First-principles data

crystal & theory & remark & W$_{sep}$ [J m⁻²] \\
\hline
hexagonal potassium arsenide (0001) covered by hexagonal Mo$_2$GaC(0001) & r2SCAN+rVV10 & this method failed a lab check: work of separation & 1.16 \\